Calculations on the aqueous reaction SiF3(CH2F) + H2O → CH3F + SiF3(OH) (undissociated molecules at 1 mol/L in pure water, no explicit solvent) with PBE0-D3(BJ)/SMD//B3LYP-D4 (remark: checked against only a few measurements) yield a ΔG_rxn at 25 °C of -117.1 kJ/mol.